According to r²SCAN+rVV10, orthorhombic C₁₄H₉CuN₆S (No. 40) has a 3d-projected electron count per Cu site in the occupied bands of 9.6, an occupied Cu 3d band centre relative to the VBM of -1.16 eV, a 2p-projected electron count per C site in the occupied bands of 2.4, an occupied C 2p band centre relative to the VBM of -6.32 eV, a 2p-projected electron count per N site in the occupied bands of 3.4 and an occupied N 2p band centre relative to the VBM of -5.19 eV.
According to r²SCAN+U, tetragonal CaTaWO₆ (No. 102) has a bandgap pressure coefficient α_P of -7.3 meV/GPa, a calculated dE_g/d ln V of 1.35 eV, a logarithmic derivative of the magnetic moment with respect to volume of 0.28 and a bulk modulus (K) of 186 GPa.
According to r2SCAN meta-GGA, orthorhombic Y₃Ni₃Ir (No. 63) has an average Bader charge of Y of 1.55 e, an average Bader charge of Ni of -1.02 e and an average Bader charge of Ir of -1.60 e.
According to r²SCAN+U, monoclinic Na₃V(CO₃)(PO₄) (No. 11) has a volume of 11.8 Å3/atom.
At the r2SCAN meta-GGA level, La4PdSn8 (Pmm2) shows an EFG V_zz (Pd) of 0.97 ×10²¹ V/m², a η_Q(Pd) of 0.83, a magnitude of C_Q(Pd) of 15.5 MHz and a highest nuclear quadrupole resonance frequency of palladium of 4.23 MHz.
According to r²SCAN+rVV10, CaInSb (Cmcm) has a solar absorptivity of the opaque material of 59 %, a daylight transmittance of a 10 nm film of 26 %, a width of the hyperbolic frequency range of 0.00 eV and an average interband contribution to Im(ε) in the 800–2500 nm range of 2.8.
At the r²SCAN+U level, YAg3Ni4O12 (Im-3) shows a J_s of 0.23 T and a spin polarization of the density of states at the Fermi level of 100 %.
At the r2SCAN meta-GGA level, Y5Co3 (I4/mcm) shows a magnetization M of 0.13 μB per atom.
At the r2SCAN meta-GGA level, orthorhombic Ti₃Zn₂Ga₂ (No. 65) shows a d_NN(Zn–Zn) of 2.40 Å, a first-neighbor distance r(Zn–Ga) of 2.56 Å and a d_NN(Ti–Ti) of 2.76 Å.
According to r2SCAN meta-GGA, monoclinic Ca₂Pt₃Al₉ (No. 15) has a ΔE_f of -0.87 eV atom⁻¹.
At the r2SCAN meta-GGA level, tetragonal Ni₁₂SiAs₃ (No. 123) shows an EFG V_zz (Si) of -0.60 ×10²¹ V/m² and a η_Q(Si) of 0.00.
According to r2SCAN meta-GGA, tetragonal Zr₂RuZn (No. 123) has an unscreened intraband plasma energy of 3.31 eV, an energy of the lowest plasmon mode of 14.94 eV, a solar absorptivity of the opaque material of 44 %, a daylight transmittance of a 10 nm film of 19 %, a width of the hyperbolic frequency range of 0.00 eV and an average interband contribution to Im(ε) in the 800–2500 nm range of 32.
At the r2SCAN meta-GGA level, trigonal La₃Cu₂Au (No. 164) shows an avg. Bader vol. (La) of 23.7 Å^3, an avg. Bader vol. (Cu) of 24.5 Å^3 and an avg. Bader vol. (Au) of 31.9 Å^3.
According to HSE06 hybrid DFT, triclinic La₄Zr₃O₁₂ (No. 1) has a calculated E_g of 5.47 eV.
According to r²SCAN+rVV10, monoclinic PtAlTe₄ (No. 12) has an interband imaginary permittivity ε″ at 3 eV of 11 and an interband imaginary permittivity ε″ at 5 eV of 9.4.
According to r2SCAN meta-GGA, tetragonal Ca₅MgAg₄ (No. 123) has an EFG V_zz (Mg) of -0.31 ×10²¹ V/m², a η_Q(Mg) of 0.00, a magnitude of C_Q(Mg) of 1.47 MHz and a highest nuclear quadrupole resonance frequency of magnesium of 0.440 MHz.
According to r²SCAN+rVV10, triclinic C₁₈H₂₈F₆O₆Zn (No. 2) has a 2p-projected electron count per O site in the occupied bands of 4.8, an occupied O 2p band centre relative to the VBM of -3.95 eV, a 2p-projected electron count per F site in the occupied bands of 5.1 and an occupied F 2p band centre relative to the VBM of -6.25 eV.
According to r²SCAN+U, Sc6PuO12 (R-3) has a first-neighbor distance r(Pu–O) of 2.05 Å and a first-neighbor distance r(Sc–O) of 2.06 Å.
At the r2SCAN meta-GGA level, NaCeIrH6 (F-43m) shows an unscreened intraband plasma energy of 1.23 eV, an energy of the lowest plasmon mode of 7.82 eV, a solar absorptivity of the opaque material of 75 %, a daylight transmittance of a 10 nm film of 75 % and an average interband contribution to Im(ε) in the 800–2500 nm range of 6.6.
According to r2SCAN meta-GGA, Sr5V3O13 (P63/m) has an EFG V_zz (V) of -2.25 ×10²¹ V/m², a η_Q(V) of 0.10, a magnitude of C_Q(V) of 2.83 MHz and a highest nuclear quadrupole resonance frequency of vanadium of 0.606 MHz.
At the r2SCAN meta-GGA level, hexagonal V₃SiC₂ (No. 194) shows a ρλ product along the least favorable axis of 19.1 ×10⁻¹⁶ Ω m².
According to r2SCAN meta-GGA, orthorhombic Sc₂PtGa₃ (No. 25) has a d_NN(Ga–Ga) of 2.47 Å, a first-neighbor distance r(Pt–Ga) of 2.48 Å, a first-neighbor distance r(Sc–Ga) of 2.90 Å and a first-neighbor distance r(Sc–Pt) of 2.90 Å.
According to r²SCAN+U, Al4Cr2O9 (P-3c1) has a hole effective mass in the ab plane of 6.9 m_e and a m_h* along c of 9.3 m_e.
At the r2SCAN meta-GGA level, MgAu12Al6 (R-3) shows an Au 5d PDOS at E_F (states/eV/Au atom) of 0.074 and an Al 3p PDOS at E_F (states/eV/Al atom) of 0.34.
At the r2SCAN meta-GGA level, orthorhombic BaSrSnGe (No. 38) shows an avg. Bader vol. (Ba) of 31.2 Å^3, an avg. Bader vol. (Sr) of 23.2 Å^3, an avg. Bader vol. (Sn) of 44.0 Å^3 and an avg. Bader vol. (Ge) of 38.9 Å^3.
At the r2SCAN meta-GGA level, IrCuGa (P-6m2) shows an unscreened intraband plasma energy of 6.01 eV, a lowest unscreened intraband plasma energy over electric-field directions of 5.16 eV, an energy of the lowest plasmon mode of 14.47 eV, a −ε′/ε″ (633 nm) of 0.47, a solar absorptivity of the opaque material of 40 % and a daylight transmittance of a 10 nm film of 37 %.
At the r²SCAN+rVV10 level, tetragonal KCmTe₄ (No. 125) shows an energy above the hull (EAH) of 0.0 meV/atom, a cohesive energy of 3.58 eV atom⁻¹, a density ρ of 6.46 g/cm^3, a total magnetic moment of 0.00 μB per formula unit and a formation enthalpy with spin-orbit coupling of -1.045 eV atom⁻¹.
At the r2SCAN meta-GGA level, hexagonal Bi₃SiO₇ (No. 173) shows a first-neighbor distance r(Si–O) of 1.63 Å and a first-neighbor distance r(Bi–O) of 2.14 Å.
According to r2SCAN meta-GGA, NaScGe₂O₆ pyroxene has an avg. Bader vol. (Na) of 8.6 Å^3, an avg. Bader vol. (Sc) of 8.4 Å^3, an avg. Bader vol. (Ge) of 7.6 Å^3 and an avg. Bader vol. (O) of 15.3 Å^3.
According to r2SCAN meta-GGA, orthorhombic Zr₄Ni₃Pt (No. 25) has a volume of 17.3 Å3/atom.
At the r2SCAN meta-GGA level, trigonal Ni₃₁Si₁₂ (No. 150) shows a ΔE_f of -0.47 eV atom⁻¹. In experiments on it, the formation enthalpy is -1850 kJ/mol.
At the r2SCAN meta-GGA level, monoclinic Y₃ScAs₄ (No. 13) shows an As 4p-band center vs. E_F (occupied states) of -2.36 eV.